Simulation summary

Formula  Functional  Remark  Result
P6/mmm CoSn(10-10) on P63/mmc AgAlO2(11-20)  r2SCAN+rVV10 with HSE06 band edges  this method failed a lab check: a barrier's change between two metals on one substrate  Schottky barrier Φn 0.74 eV; Schottky barrier Φp 2.14 eV
MoPt2Si3 on α-Ga2O3(11-20)  r2SCAN with HSE06 band edges  this method failed its lab check  Schottky barrier Φn 0.33 eV; Schottky barrier Φp 4.30 eV
Sb(0001) on CaF2(111) (fluorite structure)  r2SCAN+rVV10 with HSE06 band edges  -  Schottky barrier Φn 4.18 eV
CoSi2 on diamond(111)  r2SCAN with HSE06 band edges  this method failed its lab check  Schottky barrier Φn 4.58 eV; Schottky barrier Φp 0.72 eV
Nb3Ir–6H-SiC(0001) interface  r2SCAN with HSE06 band edges  this method failed its lab check  Schottky barrier Φn 0.99 eV; Schottky barrier Φp 1.92 eV
cubic PdAs2(110) deposited on orthorhombic LaLuO3(001)  r2SCAN+rVV10 with HSE06 band edges  this method failed a lab check: a barrier's change between two metals on one substrate  Schottky barrier Φn 4.35 eV; Schottky barrier Φp 2.21 eV
Co–Ga2AsP(001) interface  r2SCAN with HSE06 band edges  this method failed a lab check: a barrier's change between two contacts on one III–V crystal; this method failed a lab check: a barrier's change between two nitrides or other such compounds on Si or Ge  Schottky barrier Φn 1.11 eV; Schottky barrier Φp 0.69 eV
Sc(0001)/single-layer InSe junction  r2SCAN+rVV10 with HSE06 band edges  the sheet didn't stay whole; this method failed a lab check: a barrier's change between two contacts, against spectra  Schottky barrier Φn 0.941 eV; Schottky barrier Φp 1.471 eV
Mg2Y–6H-SiC(000-1) interface  r2SCAN with HSE06 band edges  this method failed its lab check  Schottky barrier Φn 1.34 eV; Schottky barrier Φp 1.57 eV
tetragonal WSi2(001) deposited on cubic RbAu(110)  r2SCAN+rVV10 with HSE06 band edges  this method failed a lab check: a barrier's change between two metals on one substrate  Schottky barrier Φn 0.01 eV; Schottky barrier Φp 0.17 eV
cubic ZrRh3(100) deposited on cubic Mg3NF3(100)  r2SCAN+rVV10 with HSE06 band edges  this method failed a lab check: a barrier's change between two metals on one substrate  Schottky barrier Φn 2.14 eV; Schottky barrier Φp 3.35 eV
V(110)/Al2O3(11−20) (corundum structure) interface  r2SCAN+rVV10 with HSE06 band edges  -  Schottky barrier Φn 2.71 eV